Simulation summary

Crystal	Space group	Functional	Average electron effective mass [m_0]	experiment
TlPu2F7	Cmmm	r²SCAN	18.00	-
KMnVTe3	P2_1/m	r2SCAN+rVV10	13.00	-
Ra2Cu(PO4)2	C2/m	r²SCAN	18.00	-
In2CrVO6	R3	r2SCAN+U	1.50	-
Na3HoI6	C2	r2SCAN+rVV10	1.40	-
Au2Ga2Se3S	C2	r²SCAN	0.38	-
C6H8Cl2O4Pb2	P2_1/c	r2SCAN+rVV10	1.20	-
Ca2ZnAsP	Cmc2_1	r²SCAN	0.36	-
buetschliite-type K2Mn(SeO3)2	-	r2SCAN+U	2.90	-
Ca8AuSb5	I-4	r2SCAN+rVV10	1.50	-
Er2H2I3Cl	P3m1	r2SCAN+rVV10	1.10	-
HgZn2S3	Fdd2	r²SCAN	0.16	-
C5H4N2O5Pb	P21/c	r2SCAN+rVV10	4.50	-
Zn3SnS2F6	P-3m1	r²SCAN	0.50	-
Ca4NdO(BO3)3	Cm	r²SCAN	1.00	-
Rb2Sm2PaTe6	C2/m	r2SCAN+rVV10	2.00	-
Fr2LiBiI6	Fm-3m	r2SCAN+rVV10	0.39	-
CdZnO2	Cmc21	r²SCAN	0.12	-
LiCdCl3	P2_1/m	r2SCAN+rVV10	0.46	-
Cs2C2O4	P2_1/c	r²SCAN	4.10	-
K2LiPaO4	P2/m	r²SCAN	5.30	-
Na2TbMoO4(PO4)	Ibca	r²SCAN	4.60	-
Na3MgHP2O8	P-1	r²SCAN	0.50	-
NaCoBr3	Ama2	r2SCAN+U+rVV10	16.00	-
Rb4IBr3	I4/mmm	r2SCAN+rVV10	0.38	-
FrLi2Bi	Pmmn	r2SCAN+rVV10	0.14	-
SiO2	C2/m	r²SCAN	0.68	SiO2 (amorphous): electron mass = 0.5 m_e (film, tunnelling effective mass, thermally grown thin oxide, Fowler-Nordheim tunnelling)
half-Heusler TiNiGe	F-43m	r²SCAN	0.96	-
CsHgNpTe3	Cmcm	r2SCAN+rVV10	0.36	-
RbNdSe4	P4/nbm	r2SCAN+rVV10	0.50	-
Na2ZnSiTe4	I-42m	r2SCAN+rVV10	0.28	-
C2H6AuO2PS2	P-1	r2SCAN+rVV10	0.80	-